Relaxed structures from a DFT study of Ca on Y's site next to F on O's site in Y2O3 (Ia-3); on the Y site with 6 O at a mean 2.28 Å

They can include metastable forms, forms that only their symmetry keeps from distorting, and reference structures, such as a clean host or a free molecule. Many lattices were held, and may come from another functional. Learned potentials proposed many of the starting structures, and made any amorphous part.

A supercell with the defect (1 Ca, 1 F, 95 O and 63 Y atoms, charge -1, net moment 1 μB), relaxed in HSE06:
160
Lattice="0 -10.6089 -10.6089 -10.6089 10.6089 0 10.6089 0 -10.6089" pbc="T T T"
Ca 10.578 -10.501 -21.134
O 6.806 -6.694 -20.155
O 9.477 -9.043 -19.784
O 1.421 -1.11 -19.736
Y 7.612 -5.311 -18.565
Y -2.313 0.007 -18.571
Y 5.315 -2.654 -18.216
Y -0.011 2.641 -18.224
O 9.217 -6.367 -17.418
O 3.932 -4.261 -17.401
O 1.377 1.03 -17.413
O 6.342 -6.797 -17.289
O 1.043 -3.815 -17.275
O -1.043 -1.489 -17.27
O 3.82 -1.385 -16.962
O 6.806 -3.927 -16.945
O -1.487 1.377 -16.926
Y 7.955 -7.614 -15.914
Y 5.306 -5.3 -15.915
Y 2.651 -3 -15.918
Y -2.651 -2.301 -15.91
Y 0 0.001 -15.913
Y 2.655 2.312 -15.915
O 3.813 -6.682 -14.874
O -1.486 -3.92 -14.869
O 9.144 -3.936 -14.873
O 1.494 -1.383 -14.866
O -3.822 1.382 -14.866
O 4.26 -3.813 -14.533
O -4.262 -1.482 -14.528
O 6.351 -1.493 -14.537
O 1.047 1.489 -14.536
O -1.054 3.809 -14.543
O 3.929 -9.551 -14.432
O 6.681 -6.348 -14.422
O 1.382 -4.26 -14.422
O -1.382 -1.043 -14.41
O 3.92 1.045 -14.426
Y 5.308 -7.944 -13.61
Y 0.003 -2.651 -13.611
Y -2.293 -5.303 -13.261
Y 3 -5.3 -13.26
Y -3.006 0.003 -13.258
Y 2.303 0.001 -13.264
Y 7.625 0.011 -13.254
Y -2.318 5.303 -13.255
Y 0 -7.964 -12.911
Y -5.3 -2.655 -12.897
Y 5.307 -2.649 -12.914
Y -0.003 2.65 -12.919
O 1.383 -6.327 -12.096
O -3.893 -4.257 -12.1
O 6.665 -4.266 -12.103
O -6.739 -1.054 -12.094
O 3.916 -1.049 -12.103
O -1.388 1.045 -12.094
O 1.387 4.194 -12.116
O 4.265 -6.789 -11.995
O -1.034 -3.805 -11.987
O 1.04 -1.491 -11.99
O -4.266 1.495 -11.989
O 6.316 1.49 -11.992
O 4.254 3.832 -11.983
O -1.109 6.834 -12.009
O 1.554 -9.191 -11.73
O 3.812 -3.922 -11.653
O -3.824 -1.375 -11.65
O 6.784 -1.375 -11.658
O 1.488 1.363 -11.651
O -1.483 3.94 -11.668
O -1.489 -6.664 -11.649
Y 0.072 5.383 -10.68
Y 2.651 -7.613 -10.624
Y -5.273 -5.324 -10.605
Y 0.002 -5.308 -10.612
Y 5.305 -5.3 -10.608
Y -2.648 -3.002 -10.607
Y -7.96 -2.374 -10.611
Y 2.652 -2.303 -10.613
Y -5.318 -0.003 -10.603
Y -0.001 0.001 -10.613
Y 5.302 0.002 -10.615
Y -2.646 2.318 -10.611
Y 7.955 2.305 -10.619
Y 2.651 2.995 -10.61
Y -2.654 7.631 -10.591
O 1.494 -3.923 -9.572
O -1.493 -1.377 -9.565
O -6.795 1.375 -9.563
O 3.804 1.374 -9.562
O -3.815 3.924 -9.564
O 1.518 6.679 -9.498
O -1.539 9.212 -9.499
O 1.048 -6.801 -9.237
O -4.238 -3.821 -9.217
O -6.325 -1.512 -9.239
O 4.256 -1.498 -9.227
O -1.047 1.491 -9.23
O 1.053 3.824 -9.239
O -4.266 6.79 -9.222
O -1.377 -4.259 -9.117
O 1.379 -1.043 -9.123
O -3.924 1.044 -9.122
O 6.658 1.031 -9.121
O -6.68 4.259 -9.119
O 3.933 4.252 -9.113
O -1.366 6.345 -9.141
Y 0.002 -2.653 -8.313
Y 5.306 2.647 -8.307
Y -5.307 2.651 -8.302
Y -0.005 7.977 -8.305
Y 2.306 -5.31 -7.969
Y -7.621 -0.025 -7.975
Y -2.302 0.002 -7.955
Y 2.999 -0.003 -7.961
Y -2.987 5.308 -7.965
Y 2.307 5.298 -7.951
Y -0.001 2.66 -7.621
Y -5.3 7.953 -7.605
O -3.915 -1.045 -6.79
O 1.379 1.041 -6.803
O -1.38 4.258 -6.795
O -6.684 6.348 -6.792
O -3.932 9.565 -6.784
O 1.043 -3.815 -6.717
O -1.037 -1.49 -6.684
O -6.348 1.488 -6.685
O 4.26 1.487 -6.686
O -4.26 3.817 -6.683
O -9.116 3.915 -6.373
O 3.811 -1.378 -6.347
O -1.486 1.377 -6.345
O 1.484 3.92 -6.349
O -3.811 6.686 -6.346
Y -0.003 -5.33 -5.344
Y -2.64 -2.3 -5.291
Y -5.304 0.003 -5.303
Y -0.003 -0.012 -5.29
Y 2.65 2.315 -5.327
Y -2.654 3.001 -5.3
Y -5.317 5.299 -5.287
Y -0.001 5.309 -5.306
Y -7.955 7.595 -5.313
Y -5.299 10.605 -5.311
O -3.82 1.384 -4.263
O -6.805 3.934 -4.259
O 1.499 -1.399 -4.209
O 1.051 1.497 -3.954
O -1.042 3.818 -3.928
O -9.225 6.281 -3.942
O -6.355 6.808 -3.906
O -1.364 -1.062 -3.805
O -3.923 4.264 -3.811
Y 0.045 -2.774 -3.019
Y -5.326 2.669 -2.998
Y 2.342 0.071 -2.688
Y -7.661 5.392 -2.581
O -1.416 1.115 -1.533
F -9.658 9.253 -1.392
O -6.671 6.693 -0.969
